Calculated properties

O vacancy with added 2 H near the interface of SiO2 on Si0.75Ge0.25(001) strained to Si, located in Si₀.₇₅Ge₀.₂₅, interface 1 at a distance of 0.3 Å | DFT (r2SCAN) (remark: one site in one model; this method missed its lab check) | r(Si-H) at charge 0: 1.482 Å | Si-H stretch harmonic vibrational frequency in the 0 charge state: 2205 1/cm | anharmonic Si-H stretch LVM frequency, charge state 0: 2134 1/cm | harmonic ν(Si-D) at q = 0: 1587 1/cm | anharmonic fundamental Si–²H stretch wavenumber, charge state 0: 1550 1/cm